Computed values

We ran r²SCAN+rVV10 on a Sb atom (bonded to 3 N) of gaseous tris(dimethylamido)antimony (Sb(NMe2)3) (isolated molecule) and found that its minimum Sb–N bond length is 2.03 Å and its largest bond length d(Sb–N) is 2.05 Å.